First-principles data

We ran r²SCAN+SOC on the (010) surface plane of WPt5 in Cmmm (17.6 Å thick film) (remark: doubtful: it includes the strain energy of another functional's geometry) and found that its surface energy is 1.79 J/m2.
When Ni_Ir in Ir3In7 in Im-3m (site fraction 1/12) is calculated with r²SCAN (remark: doubtful: the k-mesh, or the interpolation on it, may be too coarse), the lattice constant a is 9.432 Å, the mean distance from the doped site to its 9 nearest neighbours is 2.734 Å and the change in volume per atom is -1.052 %.
We ran LDA on Sn2Se3 (tin sesquiselenide) in P-3m1 and found that its density of states within about 0.2 eV of the Fermi level is 0.392 states/eV per atom.
When Zr_Ti^0 (site 2 of 2) in Ti2Zr2MoC5 in R3m (calculated in a cell of 40 atoms) is calculated with PBEsol, the density of states within about 0.4 eV of the Fermi level is 0.257 states/eV per atom.
We ran TM on Pt_Ir in Ru3Ir2Co in P-3m1 (x_Pt = 25%) and found that its density of states within about 0.4 eV of the Fermi level is 1.129 states/eV per atom, its spin polarisation near the Fermi level is -7.22 %, its net spin moment of the cell is 2.616 μB and its largest spin moment on one atom is 1.438 μB.
We ran HSE06 on the (11-20) surface of CdZn3Se2Te2 in P3m1 (10.5 Å film) and found that its theoretical band gap is 2.23 eV.
When Fe_Mn in MgMnC2O6 in R-3 (site fraction 1/4) is calculated with HSE06 (remark: doubtful), the theoretical widest gap near the Fermi level is 4.163 eV.
When V_Al^0 (13-fold site) in YMn2Al5 in I4/mmm (calculated in a cell of 32 atoms) is calculated with r²SCAN+rVV10, the density of states within about 0.4 eV of the Fermi level is 0.458 states/eV per atom, the spin polarisation near the Fermi level is -25.05 %, the net spin moment of the cell is 26.07 μB and the largest spin moment on one atom is 3.563 μB.
When vanadium substituting for Nb (next to 2 Hf, 10 Nb and 2 Ti) in HfTiNb6 in Cmmm (site fraction 1/24) is calculated with r²SCAN, the substitution energy is 0.23 eV.
When the (100) surface plane of Zr2Co2Al in P4/mbm (13.7 Å thick film) is calculated with PBEsol, the surface energy is 2.24 J/m2.
We ran r²SCAN on a (110) film of BaInTaO5 (about 11 Å thick (on the ordered crystal's own axes)) and found that its ionization energy is 5.63 eV.
We ran r²SCAN+D3(BJ)-ATM on the (010) surface plane of HgSn3SbAs in P2_1/m (8.2 Å thick film) and found that its density of states within about 0.2 eV of the Fermi level is 0.320 states/eV per atom.
We ran r²SCAN on the (100) surface plane of YCo2Si2 in I4/mmm (5.7 Å thick film) and found that its work function is 4.16 eV.
We ran PBEsol on P_S (next to 1 Cd and 3 Mg) in Mg3Cd4S4Se3 in P1 (site fraction 1/8) and found that its substitution energy is 3.12 eV.
We ran r²SCAN on the (10-10) surface plane of TiPt2Ga in P6_3/mmc (7.3 Å thick film) and found that its work function is 4.36 eV.
We ran PBEsol on TaNiGe in P-62m and found that its density of states within about 0.4 eV of the Fermi level is 0.688 states/eV per atom.